At the r²SCAN level, Ba3BiO6 in R-3, #148 shows a resistivity times mean free path along worst axis of 89.5 ×10⁻¹⁶ Ω m² and a spin polarisation of current of -100 %.
At the r²SCAN level, NiCoSb2S2 in P21, #4 shows a resistivity times mean free path along worst axis of 80.1 ×10⁻¹⁶ Ω m² and a spin polarisation of current of 100 %.
At the r²SCAN level, Ru2HfGa in P4/mmm, #123 shows a resistivity times mean free path along worst axis of 13.1 ×10⁻¹⁶ Ω m².
According to r²SCAN, TiIn in Pnma, #62 has a resistivity times mean free path along worst axis of 27.1 ×10⁻¹⁶ Ω m².